First-principles data

Q: What does r2SCAN+rVV10 give for the removal of one surface atom as TiCl4(g) on tetragonal SrTiO₃(001) with a SrO top layer, originally bare, after O-to-Cl substitution of 5.0 O per nm² at 2 Cl per replaced O (surface unit cell of 1.21 nm²) (remark: not checked against measurements; a rebuilt layer, which a real surface needn't reach; an upper bound)?
A: The lowest-energy removal cost among the sites examined, any ligands taken off the surface is 7.76 eV.

Q: What does rev-vdW-DF2//r2SCAN+rVV10 give for the removal of one surface atom as NH3(g) on OH/H-terminated GaN(101̄0) (OH on every top Ga, H on every top N) with 4.1 HCl nm⁻² adsorbed (surface unit cell of 0.99 nm²) (remark: not checked against measurements; a rebuilt layer, which a real surface needn't reach; an upper bound)?
A: The lowest-energy removal cost among the sites examined, any ligands taken off the surface is 1.63 eV.

Task: estimate the HSE06//r2SCAN+rVV10 result for the removal of one surface atom as CuBr(g) on initially bare Cu2O(111), after adsorbing 0.8 HBr per nm² (1.24 nm² cell) (remark: not checked against measurements; a rebuilt layer, which a real surface needn't reach; an upper bound).
Answer: lowest-energy removal cost among the sites examined, any ligands taken off the surface 2.95 eV

Task: estimate the RPBE//r2SCAN+rVV10 result for the removal of one surface atom as SiH3(g) on initially unpassivated 4H-SiC(112̄0) with 18.6 nm⁻² adsorbed H (surface unit cell of 1.07 nm²) (remark: not checked against measurements; a rebuilt layer, which a real surface needn't reach; an upper bound).
Answer: lowest-energy removal cost among the sites examined, any ligands taken off the surface 2.47 eV

Q: What does rev-vdW-DF2//r2SCAN+rVV10 give for the removal of one surface atom as SiF4(g) on β-Si3N4(0001) with 6.0 NH2 and 6.0 NH per nm², after adsorbing 5.3 HF per nm² (1.50 nm² cell) (remark: not checked against measurements; an upper bound)?
A: The lowest-energy removal cost among the sites examined, any ligands taken off the surface is 6.62 eV.